When intact adsorbed MeSH on clean α-Al₂O₃(0001) (surface coverage 0.73 nm⁻²) is calculated with r²SCAN on r²SCAN+rVV10 geometries, the adsorbate-induced vacuum level shift relative to the adsorbate-free surface is -0.50 eV.
When the adsorbed product of the step Si-H* + Hf(OMe)4 → Si-Hf(OMe)3* + MeOH on Si(100)-(2×1), with one H on each dimer atom (coverage 0.85 per nm²) is calculated with r²SCAN on r²SCAN+rVV10 geometries (remark: the product may have lower forms), the adsorbate-induced vacuum level shift relative to the adsorbate-free surface is -0.88 eV.